Computed values

Crystal  Symmetry  Case  Theory  Result
Al2Sr3N4  C2/c, No. 15  -  HSE06  calculated minimum vertical gap between the valence and conduction bands 3.21 eV; calculated band gap including spin-orbit coupling 3.18 eV
Ru2AlSi  Fm-3m  -  r²SCAN  interband ε2 at 3 eV 12; interband ε2 at 5 eV 6.9
Cr2S2BrCl  Pmm2, No. 25  -  r2SCAN+rVV10  Vzz(Br) -22.2 ×10²¹ V/m²; asymmetry parameter η of the Br EFG tensor 0.02; absolute value of the nuclear quadrupole coupling constant of bromine 166 MHz; maximum bromine nuclear quadrupole resonance (NQR) frequency 82.8 MHz; Vzz(Cl) -9.99 ×10²¹ V/m²; asymmetry parameter η of the Cl EFG tensor 0.38
ZnSrBaS3  Pnma, No. 62  -  r2SCAN+rVV10  elastic constant C11 91.8 GPa; elastic constant C12 34.9 GPa; elastic constant C13 37.3 GPa; elastic constant C22 96.5 GPa; elastic constant C23 24.7 GPa; elastic constant C33 95.5 GPa
BaCuSi2As3  Pnma  -  r²SCAN  Vzz(Ba) -3.76 ×10²¹ V/m²; asymmetry parameter η of the Ba EFG tensor 0.03; absolute value of the nuclear quadrupole coupling constant of barium 21.5 MHz; maximum barium nuclear quadrupole resonance (NQR) frequency 10.7 MHz; Vzz(Cu) 5.47 ×10²¹ V/m²; asymmetry parameter η of the Cu EFG tensor 0.10
Y3Pd2Cu  P21/m  -  r²SCAN  shear modulus G 25.8 GPa; Young's modulus 70.1 GPa; Poisson's ratio 0.36; D_calc 6.80 g/cc; bulk modulus of elasticity 82.0 GPa; AU 0.24
ZnAu2Ti  Fm-3m, No. 225  197Au Mössbauer spectrum  r²SCAN  QS(Au) 0.00 mm/s
TiSb3S8  R-3m, No. 166  -  r2SCAN+rVV10  Bader partial charge averaged over Ti sites 1.83 e; Bader partial charge averaged over Sb sites 1.50 e; Bader partial charge averaged over S sites -0.79 e
Zn4Ca3  Immm, No. 71  -  r²SCAN  bulk modulus 37 GPa
Be12Pd  I4/mmm, No. 139  -  r²SCAN  number of interstitial electrons per formula unit 13.22
C18H16N2O4  P-1  -  r2SCAN+rVV10  effective mass of holes at 21° to the bc-plane normal 5.0 m_0; mh* at 17° from [11−1] 12 m_0; hole effective mass mh* at 19° from [001] 21 m_0
BiTlNaRb  R3m, No. 160  -  r2SCAN+rVV10  formation energy from the elements -0.36 eV per atom
LaPtZn  P-6m2  -  r²SCAN  absolute value of the nuclear quadrupole coupling constant of zinc 28.5 MHz; maximum zinc nuclear quadrupole resonance (NQR) frequency 8.56 MHz
ordered Ta0.3Nb0.7  C2/m, No. 12  -  r²SCAN  D(EF) with spin-orbit interaction 1.34 per eV per atom; cohesive energy per atom with spin-orbit coupling (SOC) 6.70 eV per atom
Ag2Pt  P-3m1, No. 164  -  r²SCAN  real relative permittivity (n² − k²) at 633 nm -9.3; imaginary permittivity ε″ at 633 nm 12
Zn11Nd  I4_1/amd, No. 141  -  r²SCAN  mean atoms-in-molecules (AIM) basin volume for Nd 20.7 Å3; mean atoms-in-molecules (AIM) basin volume for Zn 15.0 Å3